Computed values

formula	space group	case	functional	remark	result
Sn2Pb2Se3Te	P4/mmm	-	B3LYP	-	theoretical energy gap 0.00 eV
beta-tin monoselenide	-	-	GGA-PBE	doubtful: it includes the strain energy of another functional's geometry	ΔE relative to Pnma 8.78 meV/atom
ZrSnS4	-	sheet	HSEsol	-	ionization potential (IP) 7.13 eV
Hg4MgSeTe4	I-4	-1.5% uniaxial strain along [110]	DFT-LDA	-	strain energy 0.637 meV/atom; uniaxial stress σ (positive in tension) -0.424 GPa
NaLiNb2O6	#146	-	r²SCAN	-	hole eff. mass (directional harmonic avg.) 2.782 m_e
3R-MoSSe	R3m	-	PBE+D3(BJ)	-	lattice parameter along the a axis 3.217 Å; lattice constant c 18.46 Å; ρ_calc 6.232 g/cm^3; average nearest-neighbor distance 2.444 Å; shortest Mo nearest-neighbour distance 2.404 Å; largest Mo–ligand distance in the first coordination shell 2.524 Å
CdZnSe2	#166	-	GGA-PBEsol	-	average electron speed at the Fermi level 4.123 10⁵ m/s
magnesia	#136	-	RPBE	-	effective mass of electrons 0.38 m_e